DFT results

Q: What does r2SCAN+rVV10 give for BaAg2GeTe3Se in P1?
A: The elastic stiffness constant C44 is 12.1 GPa, the elastic stiffness constant C55 is 13.3 GPa, the elastic stiffness constant C66 is 14.0 GPa, the elastic stiffness constant C14 is -4.3 GPa, the elastic stiffness constant C15 is 7.2 GPa and the elastic stiffness constant C16 is -8.0 GPa.

Task: estimate the r2SCAN result for CaYCo4 in F-43m.
Answer: V/N 15 A^3/atom

Task: estimate the r2SCAN+rVV10 result for Cs4NpBr7 in C2/m.
Answer: E_f -2.0 eV atom⁻¹

Q: What does r2SCAN give for CsV3O6(TeO3)2 in P63?
A: The band-gap shift per unit pressure is -6.2 meV/GPa, the computed bandgap volume deformation potential αV is 0.27 eV, the computed direct-gap volume deformation potential aV is 0.15 eV and the inverse volume compressibility is 44.4 GPa.